Computed values

r2SCAN meta-GGA predicts that Mn$_2$Ir$_2$Co$_2$GaSi [P$\bar{4}$m2] (remark: doubtful: it includes the strain energy of another functional's geometry) has a ΔE$_f$ of -0.52 eV atom⁻¹.

DFT (PBEsol) predicts that Mg$_3$Pt$_2$Sn$_2$ [R$\bar{3}$m] has a ΔE$_f$ of -0.57 eV atom⁻¹.

r2SCAN-L predicts that CdGa3 [Cmmm] (remark: doubtful: it includes the strain energy of another functional's geometry) has a ΔE$_f$ of 0.13 eV atom⁻¹.

HSE06 hybrid DFT predicts that Sn$_2$ZrSe$_5$Te [P3m1] (remark: doubtful: it includes the strain energy of another functional's geometry) has a ΔE$_f$ of -0.71 eV atom⁻¹.

HSE06 hybrid DFT predicts that Lu$_2$Sc$_3$Ga$_2$N$_7$ [I4mm] (remark: doubtful: it includes the strain energy of another functional's geometry) has a ΔE$_f$ of -1.40 eV atom⁻¹.

rMS-RPBEl gives VPb2 [P6222] (remark: not the ground state; doubtful: it includes the strain energy of another functional's geometry) a ΔE$_f$ of 0.41 eV atom⁻¹.

r2SCAN+SOC predicts that BaZnPbGa2 [Imm2] has a ΔE$_f$ of -0.40 eV atom⁻¹.

DFT-LDA gives Ta$_2$TiNb$_3$C$_6$ [P3m1] (remark: doubtful: it includes the strain energy of another functional's geometry) a ΔE$_f$ of -0.01 eV atom⁻¹.